Computed values

1. a regular Si-Si bond near the interface of SiO2 on Si(001) under 1.5% biaxial compression, 1.6 Å into the Si from interface 1, at a site bonded to 1 O + 3 Si: HSE06 hybrid DFT (remark: one site in one model; shallow levels aren't counted) stable charge across the gap of Si 0.00 e
2. Si dangling bond (backed by two Si and one O) with added OH near the interface of HfO2/SiO2 on Si(001), distance from interface 1 0.6 Å, within Si, upper (001) face adjoining SiO2: r2SCAN meta-GGA (remark: one site in one model; shallow levels aren't counted; a lower structure may be missing) stable charge across the gap of Si 0.00 e